crystal & case & method & remark & result \\
\hline
H2/porous h-BN (one molecule, free-standing monolayer, one six-atom ring removed, one H on each of the 6 pore-edge atoms) & physisorbed & r2SCAN+rVV10 & - & centre-of-mass distance to the sheet's mid-plane 2.40 Å; centre-of-mass distance from the centre of the defect measured parallel to the sheet 0.72 Å; acute angle between the molecule's axis and the sheet's normal 72 degrees; charge carried by the molecule according to Bader partitioning 0.00 e; shortest distance from the molecule's H to the sheet's H 2.62 Å; minimum H(molecule)–N(membrane) separation 3.12 Å \\
one molecule of H2O on a pristine free-standing double layer of hexagonal SiO2 & saddle-point configuration for penetration & r2SCAN+rVV10 & - & centre-of-mass distance to the sheet's mid-plane 2.19 Å; angle between the line from the molecule's O to the mean of its H and the normal that points away from the sheet 0 degrees; charge carried by the molecule according to Bader partitioning -0.01 e; minimum H(molecule)–O(membrane) separation 1.95 Å; minimum H(molecule)–Si(membrane) separation 2.65 Å; longest O-H bond length in the molecule 0.965 Å \\
one O2 molecule on free-standing nanoporous graphene (one C6 ring removed, 6 pore-edge C atoms replaced by N) & physisorbed & r2SCAN+rVV10 & - & centre-of-mass distance to the sheet's mid-plane 2.16 Å; centre-of-mass distance from the centre of the defect measured parallel to the sheet 0.05 Å; acute angle between the molecule's axis and the sheet's normal 88 degrees; charge carried by the molecule according to Bader partitioning -0.02 e; minimum O(molecule)–N(membrane) separation 3.11 Å; O-O bond length in the molecule 1.223 Å \\
one H2 molecule on free-standing pristine monolayer 1H-TaS2 & dissociated and chemisorbed & rev-vdW-DF2 & one such state, which may not be the lowest & centre-of-mass distance to the sheet's mid-plane 0.00 Å; Bader charge of the molecule's atoms together -0.84 e; minimum H(molecule)–Ta(membrane) separation 1.89 Å; H-H distance between the molecule's formerly bonded atoms 3.323 Å; max. atomic displacement (sheet) 0.07 Å; total spin magnetic moment 0.00 Bohr magnetons \\
one HF molecule on free-standing monolayer 1H-WSe2 with two Se vacancies, one in each face and as close as they can be & dissociated and chemisorbed & r2SCAN+rVV10 & one such state, which may not be the lowest & centre-of-mass distance to the sheet's mid-plane 1.20 Å; centre-of-mass distance from the centre of the defect measured parallel to the sheet 0.03 Å; Bader charge of the molecule's atoms together -1.12 e; minimum H(molecule)–W(membrane) separation 1.86 Å; minimum F(molecule)–W(membrane) separation 2.19 Å; F-H distance between the molecule's formerly bonded atoms 2.275 Å \\
one H2 molecule on free-standing monolayer 1H-MoS2 with one Mo vacancy & physisorbed & r2SCAN+rVV10 & the molecule can also react with the sheet & centre-of-mass distance to the sheet's mid-plane 4.68 Å; centre-of-mass distance from the centre of the defect measured parallel to the sheet 0.06 Å; acute angle between the molecule's axis and the sheet's normal 5 degrees; charge carried by the molecule according to Bader partitioning 0.00 e; minimum H(molecule)–S(membrane) separation 3.32 Å; H-H bond length in the molecule 0.743 Å \\